NbNiAs (niobium nickel arsenide) (P$\bar{6}$2m, hexagonal) was studied in MS2, where its theoretical energy gap equals 0.00 eV.
intermetallic CaYIr$_{4}$ (F$\bar{4}$3m, cubic) was studied in PET-OMat-S (machine-learned potential), where its G$_{Hill}$ equals 69.67 GPa, its VRH Young's modulus equals 184.9 GPa, its second-order elastic constant C$_{11}$ equals 254.1 GPa, its second-order elastic constant C$_{12}$ equals 140.6 GPa, its second-order elastic constant C$_{44}$ equals 79.87 GPa and its Poisson's ratio (Voigt–Reuss–Hill average) equals 0.327.
Within DFT (PBEsol), intermetallic Nb$_{3}$VNi$_{8}$ (Immm, orthorhombic) (remark: doubtful: it relaxed to a cell whose proportions differ from the given one's by over 8%) is found to have a heat of formation of -0.25 eV per atom.
intermetallic MgY$_{2}$Ag (P4/mmm, tetragonal) was studied in HISS, where its lowest q = 0 optical phonon frequency ν$_{opt}$ (minus sign if imaginary) equals 90.18 1/cm.
CsZn4P2As (#123) (in the CsCd4P2As lattice) was studied in DFT-LDA, where its density of states N(E) averaged over approximately E$_{F}$ ± 0.2 eV equals 0.192 states/eV per atom.
Within DFT (PBEsol), Ba$_{3}$CaFe$_{2}$O$_{9}$ (barium calcium iron oxide) (P$\bar{3}$m1, trigonal) is found to have a heat of formation of -2.22 eV per atom.
Within MS1, Co$_{2}$SbAsS$_{2}$ (P2$_{1}$, monoclinic) is found to have a heat of formation of -0.45 eV per atom.
intermetallic CuAl$_{7}$ (Pmmm, orthorhombic) was studied in GAM, where its cell volume per atom equals 15.0 Å³ per atom.
Bi2O2Te (I4/mmm) (-0.8% biaxial strain in the (110) plane) was studied in hybrid DFT (HSE06), where its lowest q = 0 optical phonon frequency ν$_{opt}$ (minus sign if imaginary) equals 29.12 1/cm.
Within hybrid DFT (HSE06), Ta2Mo3 (R-3m) (on the lattice of V2Mo3) is found to have a theoretical energy gap of 0.00 eV.
Within DFT (PBEsol), intermetallic CaYIrRh$_{3}$ (R3m, rhombohedral) (shear strain of +1.2% between the [0001] and [1$\bar{1}$00] directions) is found to have a density of states N(E) averaged over approximately E$_{F}$ ± 0.2 eV of 0.837 states/eV per atom, a ΔE vs. the undeformed cell of 0.465 meV per atom and a shearing stress of 0.710 GPa.
LuMoO$_{4}$Cl (P$\bar{1}$, triclinic) was studied in B3LYP, where its cell volume per atom equals 17.4 Å³ per atom.